Calculated properties

Within PET-OMat-S (machine-learned potential), Ga2IrSr2 (space group C2/m) is found to have a Voigt–Reuss–Hill shear modulus of 15.63 GPa, an E_Hill of 41.35 GPa, a Poisson's ratio (Voigt–Reuss–Hill average) of 0.323, a longitudinal sound speed in the polycrystalline material of 3.056 km/s, a transverse wave speed c_T in a polycrystalline solid of 1.563 km/s and a Debye characteristic temperature from elastic data of 175.2 K.
Within DFT-PBEsol, a (100)-oriented surface of Pt3Co4 (space group I4/mmm) (5.3 Å film) (remark: doubtful: the cells may differ in a second way, such as a distortion that only some of them made, so their differences needn't come from the stated change) is found to have a workfunction of 5.07 eV.